At the rev-vdW-DF2//r²SCAN+rVV10 level, the reaction Al* + 3 Hacnac(g) → Al vacancy holding 3 H + Al(acnac)3(g) (acnac = 4-iminopent-2-en-2-olate) at a top Al atom (originally bonded to 3 O) on adsorbate-free α-Al2O3(0001) (1.37 nm² cell) (remark: r2SCAN+rVV10 missed its lab check on which materials etch) shows an overall reaction energy per atom removed of -2.10 eV. At the r²SCAN-D4//ωB97X-D3(BJ) level, gaseous Bi(vinyl) (name: vinylbismuth) (remark: not checked against measurements) shows a vertical ionization energy of 7.55 eV, an adiabatic ionization energy of 7.56 eV, a vertical electron affinity of 1.09 eV, an adiabatic electron affinity of 1.16 eV and an anion vertical detachment energy of 1.15 eV.